Calculated properties

- Cu16Cd7GaO32 in No. 5, without spin polarization: r²SCAN+U density 6.75 g/cm³, states at Fermi level 0.115 per eV per atom
- InAl3N4 in No. 8, point defect Pd_Al: the study of a defect (r²SCAN, against HSE06's band edges) defect's formation energy in mid-gap, under the growth that favours it 5.25 eV
- PrAlTeO6 in No. 163: hybrid DFT (HSE06) (remark: 4f levels left out) calculated least direct gap 5.72 eV, calculated band gap with spin-orbit coupling 5.59 eV
- pseudobrookite-type aluminum titanate: r²SCAN+rVV10, averaged at 300 K mean hole mass 1.17 mₑ
- RbH2I3O9 in P1: DFT (r2SCAN) electronic permittivity by r2SCAN 3.66
- Zr10MnBi5 in No. 97: DFT (r2SCAN) density 9.11 g/cm³, energy above competing phases -5 meV/atom, cohesive energy 4.89 eV/atom, states at Fermi level 0.71 per eV per atom
- GeSiO4 in No. 82: hybrid DFT (HSE06) calculated least direct gap 6.87 eV
- Sc2HfN3 in C2/m: r²SCAN+rVV10, for its lowest face surface energy 1.78 J/m², work function 2.05 eV
- wolframite-type ScNbO4 in P2/c: r²SCAN+rVV10 density 4.84 g/cm³, energy above competing phases -54 meV/atom, cohesive energy 7.12 eV/atom
- AlZr6N4 in No. 63: DFT (r2SCAN) volume 14 Å³ per atom
- Sc2PtSi3 in No. 69: DFT (r2SCAN) volume 17 Å³ per atom
- Ta5W3 in No. 123, (113) facet: r²SCAN+rVV10 surface energy 3.6 J/m²